crystal; space group; case; method; V/N [Å³/atom]
AgCsF4Rb2; Imm2; -; DFT-LDA; 19.8
MoNb; Cmmm; -; CHGNet 0.3.0 (machine-learned potential); 17.0
GeMgS4Zn; I-4; +1.2% uniaxial strain along [110]; r2SCAN meta-GGA; 21.9
CdS3TeZn3; P3m1; -; DFT (PBEsol); 22.4